{"formula": "germanium (dopant: gallium, concentration: 10^19.63 atoms/cm³, growth temperature: 850 °C)", "xc": "VASP (PBEsol with hybrid band edges)", "remark": "an upper limit", "log10 of the compensating charge per cm³": 12}